1. GaNiTa (Cmcm): RPA@r2SCAN ΔE (vs. F-43m phase) 49.11 meV per atom